First-principles data

ordered Sn0.25Ge0.75O2 (C2, No. 5), Al substitutional on Ge (site 2 of 2), 1 in 6 by MVS → total spin moment m_s of the cell 1.001 μ_B, highest spin magnetic moment among all atomic sites 0.285 μ_B